{"formula": "Si(100)-(2×1), with one H on each dimer atom, then modified (H replaced by Cl: 5.1 per nm²)", "case": "recoil ejection of SiCl from the surface, kick along the outward normal to the group SiCl as a whole, which has 3 Si-Si bonds to the surface and whose Si lies 1.93 Å below the highest atom, 1.18 nm² cell at 0 K", "xc": "r2SCAN molecular dynamics", "remark": "this method missed its lab check on differences between elements' cohesive energies; the threshold for a recoil of one of its atoms alone could be quite different", "recoil energy threshold [eV]": 9.30, "threshold recoil energy divided by the unrelaxed removal energy": 1.49}